Simulation summary

When LiNd2OsO6 in P21/c is calculated with HSE06 (remark: 4f moments left out), the maximum local moment m_max is 1.41 μ_B, the magnetization is 0.00 T and the min(E_non-FM) − E_FM is -11 meV per magnetic atom.